Simulation summary

crystal, case, functional, remark, result
free pair of neutral potassium and ruthenium atoms, "lowest state found, φ defined by V(r) = (Z_1Z_2e²/4πε_0r)φ(r)", scalar-relativistic r²SCAN, not checked against measurements, screening function χ at an internuclear separation of 0.25 Å 0.184; screening function χ at an internuclear separation of 0.3 Å 0.147; screening function χ at an internuclear separation of 0.35 Å 0.118; screening function χ at an internuclear separation of 0.4 Å 0.0932; screening function χ at an internuclear separation of 0.45 Å 0.0752; screening function χ at an internuclear separation of 0.5 Å 0.0617
an isolated pair of neutral He and Zn atoms, "lowest electronic state found, the interaction energy over the bare nuclei's repulsion", scalar-relativistic r²SCAN, not checked against measurements, screening function χ at an internuclear separation of 0.05 Å 0.681; screening function χ at an internuclear separation of 0.07 Å 0.599; screening function χ at an internuclear separation of 0.1 Å 0.502; screening function χ at an internuclear separation of 0.125 Å 0.440; screening function χ at an internuclear separation of 0.15 Å 0.387; screening function χ at an internuclear separation of 0.2 Å 0.298
single gas-phase pair of neutral Al atoms, "lowest state found, φ defined by V(r) = (Z_1Z_2e²/4πε_0r)φ(r)", scalar-relativistic r²SCAN, not checked against measurements, screening function χ at an internuclear separation of 0.35 Å 0.161; screening function χ at an internuclear separation of 0.4 Å 0.134; screening function χ at an internuclear separation of 0.45 Å 0.115; screening function χ at an internuclear separation of 0.5 Å 0.102; screening function χ at an internuclear separation of 0.6 Å 0.0718; screening function χ at an internuclear separation of 0.7 Å 0.0492
free pair of neutral lithium and hafnium atoms, "lowest state found, φ defined by V(r) = (Z_1Z_2e²/4πε_0r)φ(r)", scalar-relativistic r²SCAN, "not checked against measurements; lacks spin-orbit coupling, which matters here", screening function χ at an internuclear separation of 2.2 Å -6.15e-05; screening function χ at an internuclear separation of 2.4 Å -0.000276
free pair of neutral yttrium and tellurium atoms, "lowest state found, φ defined by V(r) = (Z_1Z_2e²/4πε_0r)φ(r)", scalar-relativistic r²SCAN, not checked against measurements, screening function χ at an internuclear separation of 2.4 Å -0.000300
free pair of neutral helium and rhenium atoms, "lowest state found, φ defined by V(r) = (Z_1Z_2e²/4πε_0r)φ(r)", scalar-relativistic r²SCAN, "not checked against measurements; lacks spin-orbit coupling, which matters here", screening function χ at an internuclear separation of 2 Å 0.000769; screening function χ at an internuclear separation of 2.2 Å 0.000544; screening function χ at an internuclear separation of 2.4 Å 0.000386; screening function χ at an internuclear separation of 2.6 Å 0.000272; screening function χ at an internuclear separation of 2.8 Å 0.000190; screening function χ at an internuclear separation of 3 Å 0.000132
free pair of neutral titanium and technetium atoms, "lowest state found, φ defined by V(r) = (Z_1Z_2e²/4πε_0r)φ(r)", scalar-relativistic r²SCAN, not checked against measurements; r2SCAN's free Ti atom has a configuration that isn't the lowest in CCSD(T); r2SCAN's free Tc atom has a configuration that isn't the lowest in CCSD(T), screening function χ at an internuclear separation of 0.9 Å 0.0111; screening function χ at an internuclear separation of 1 Å 0.00713; screening function χ at an internuclear separation of 1.1 Å 0.00448; screening function χ at an internuclear separation of 1.2 Å 0.00267; screening function χ at an internuclear separation of 1.3 Å 0.00142; screening function χ at an internuclear separation of 1.4 Å 0.000583
free pair of neutral beryllium and silver atoms, "lowest state found, φ defined by V(r) = (Z_1Z_2e²/4πε_0r)φ(r)", scalar-relativistic r²SCAN, not checked against measurements, screening function χ at an internuclear separation of 0.125 Å 0.399; screening function χ at an internuclear separation of 0.15 Å 0.347; screening function χ at an internuclear separation of 0.2 Å 0.274; screening function χ at an internuclear separation of 0.25 Å 0.220; screening function χ at an internuclear separation of 0.3 Å 0.175; screening function χ at an internuclear separation of 0.35 Å 0.139
free pair of neutral hydrogen and copper atoms, "lowest state found, φ defined by V(r) = (Z_1Z_2e²/4πε_0r)φ(r)", scalar-relativistic r²SCAN, not checked against measurements, screening function χ at an internuclear separation of 1.2 Å -0.00661
an isolated pair of neutral Os and Bi atoms, "lowest electronic state found, the interaction energy over the bare nuclei's repulsion", scalar-relativistic r²SCAN, not checked against measurements, screening function χ at an internuclear separation of 0.45 Å 0.0407; screening function χ at an internuclear separation of 0.5 Å 0.0314; screening function χ at an internuclear separation of 0.6 Å 0.0197; screening function χ at an internuclear separation of 0.7 Å 0.0129; screening function χ at an internuclear separation of 0.8 Å 0.00867; screening function χ at an internuclear separation of 0.9 Å 0.00594
an isolated pair of neutral Kr and Xe atoms, "lowest electronic state found, the interaction energy over the bare nuclei's repulsion", scalar-relativistic r²SCAN, this method missed its lab check on noble gases' repulsion below 80 eV, screening function χ at an internuclear separation of 0.7 Å 0.0246; screening function χ at an internuclear separation of 0.8 Å 0.0172; screening function χ at an internuclear separation of 0.9 Å 0.0124; screening function χ at an internuclear separation of 1 Å 0.00924; screening function χ at an internuclear separation of 1.1 Å 0.00707; screening function χ at an internuclear separation of 1.2 Å 0.00548
free pair of neutral titanium and platinum atoms, "lowest state found, φ defined by V(r) = (Z_1Z_2e²/4πε_0r)φ(r)", scalar-relativistic r²SCAN, "not checked against measurements; r2SCAN's free Ti atom has a configuration that isn't the lowest in CCSD(T); lacks spin-orbit coupling, which matters here", screening function χ at an internuclear separation of 1 Å 0.00571; screening function χ at an internuclear separation of 1.1 Å 0.00379; screening function χ at an internuclear separation of 1.2 Å 0.00247; screening function χ at an internuclear separation of 1.3 Å 0.00155; screening function χ at an internuclear separation of 1.4 Å 0.000893; screening function χ at an internuclear separation of 1.5 Å 0.000440
an isolated pair of neutral K and Ta atoms, "lowest electronic state found, the interaction energy over the bare nuclei's repulsion", scalar-relativistic r²SCAN, not checked against measurements, screening function χ at an internuclear separation of 0.7 Å 0.0209; screening function χ at an internuclear separation of 0.8 Å 0.0145; screening function χ at an internuclear separation of 0.9 Å 0.0101
free pair of neutral potassium and titanium atoms, "lowest state found, φ defined by V(r) = (Z_1Z_2e²/4πε_0r)φ(r)", scalar-relativistic r²SCAN, not checked against measurements; r2SCAN's free Ti atom has a configuration that isn't the lowest in CCSD(T), screening function χ at an internuclear separation of 1.4 Å 0.00424; screening function χ at an internuclear separation of 1.5 Å 0.00308; screening function χ at an internuclear separation of 1.6 Å 0.00222; screening function χ at an internuclear separation of 1.8 Å 0.00113; screening function χ at an internuclear separation of 2 Å 0.000580; screening function χ at an internuclear separation of 2.2 Å 0.000282
free pair of neutral arsenic and iridium atoms, "lowest state found, φ defined by V(r) = (Z_1Z_2e²/4πε_0r)φ(r)", scalar-relativistic r²SCAN, not checked against measurements, screening function χ at an internuclear separation of 0.8 Å 0.0113; screening function χ at an internuclear separation of 0.9 Å 0.00778
an isolated pair of neutral V and Cu atoms, "lowest electronic state found, the interaction energy over the bare nuclei's repulsion", scalar-relativistic r²SCAN, not checked against measurements, screening function χ at an internuclear separation of 0.2 Å 0.251; screening function χ at an internuclear separation of 0.25 Å 0.190; screening function χ at an internuclear separation of 0.3 Å 0.147; screening function χ at an internuclear separation of 0.35 Å 0.117; screening function χ at an internuclear separation of 0.4 Å 0.0950; screening function χ at an internuclear separation of 0.45 Å 0.0757
free pair of neutral scandium and lanthanum atoms, "lowest state found, φ defined by V(r) = (Z_1Z_2e²/4πε_0r)φ(r)", scalar-relativistic r²SCAN, not checked against measurements; r2SCAN's free La atom has a configuration that isn't the lowest in CCSD(T), screening function χ at an internuclear separation of 1.6 Å 0.00126; screening function χ at an internuclear separation of 1.8 Å 0.000504; screening function χ at an internuclear separation of 2 Å 7.29e-05; screening function χ at an internuclear separation of 2.2 Å -0.000129; screening function χ at an internuclear separation of 2.4 Å -0.000223
free pair of neutral krypton and lanthanum atoms, "lowest state found, φ defined by V(r) = (Z_1Z_2e²/4πε_0r)φ(r)", scalar-relativistic r²SCAN, not checked against measurements, screening function χ at an internuclear separation of 0.8 Å 0.0160; screening function χ at an internuclear separation of 0.9 Å 0.0115; screening function χ at an internuclear separation of 1 Å 0.00862
free pair of neutral argon and molybdenum atoms, "lowest state found, φ defined by V(r) = (Z_1Z_2e²/4πε_0r)φ(r)", scalar-relativistic r²SCAN, not checked against measurements, screening function χ at an internuclear separation of 0.6 Å 0.0441; screening function χ at an internuclear separation of 0.7 Å 0.0317; screening function χ at an internuclear separation of 0.8 Å 0.0228; screening function χ at an internuclear separation of 0.9 Å 0.0160; screening function χ at an internuclear separation of 1 Å 0.0114; screening function χ at an internuclear separation of 1.1 Å 0.00833
free pair of neutral potassium and germanium atoms, "lowest state found, φ defined by V(r) = (Z_1Z_2e²/4πε_0r)φ(r)", scalar-relativistic r²SCAN, not checked against measurements, screening function χ at an internuclear separation of 0.2 Å 0.257; screening function χ at an internuclear separation of 0.25 Å 0.196; screening function χ at an internuclear separation of 0.3 Å 0.152; screening function χ at an internuclear separation of 0.35 Å 0.121; screening function χ at an internuclear separation of 0.4 Å 0.0989; screening function χ at an internuclear separation of 0.45 Å 0.0818
free pair of neutral tellurium and lutetium atoms, "lowest state found, φ defined by V(r) = (Z_1Z_2e²/4πε_0r)φ(r)", scalar-relativistic r²SCAN, not checked against measurements, screening function χ at an internuclear separation of 0.9 Å 0.00747; screening function χ at an internuclear separation of 1 Å 0.00531; screening function χ at an internuclear separation of 1.1 Å 0.00382; screening function χ at an internuclear separation of 1.2 Å 0.00276; screening function χ at an internuclear separation of 1.3 Å 0.00200; screening function χ at an internuclear separation of 1.4 Å 0.00143
free pair of neutral helium and gold atoms, "lowest state found, φ defined by V(r) = (Z_1Z_2e²/4πε_0r)φ(r)", scalar-relativistic r²SCAN, not checked against measurements, screening function χ at an internuclear separation of 0.35 Å 0.110; screening function χ at an internuclear separation of 0.4 Å 0.0889; screening function χ at an internuclear separation of 0.45 Å 0.0718; screening function χ at an internuclear separation of 0.5 Å 0.0582; screening function χ at an internuclear separation of 0.6 Å 0.0389; screening function χ at an internuclear separation of 0.7 Å 0.0265
free pair of neutral oxygen and tin atoms, "lowest state found, φ defined by V(r) = (Z_1Z_2e²/4πε_0r)φ(r)", scalar-relativistic r²SCAN, not checked against measurements, screening function χ at an internuclear separation of 1.1 Å 0.00725; screening function χ at an internuclear separation of 1.2 Å 0.00423; screening function χ at an internuclear separation of 1.3 Å 0.00204; screening function χ at an internuclear separation of 1.4 Å 0.000514; screening function χ at an internuclear separation of 1.5 Å -0.000511; screening function χ at an internuclear separation of 1.6 Å -0.00117
free pair of neutral boron and nickel atoms, "lowest state found, φ defined by V(r) = (Z_1Z_2e²/4πε_0r)φ(r)", scalar-relativistic r²SCAN, not checked against measurements, screening function χ at an internuclear separation of 1.4 Å -0.00172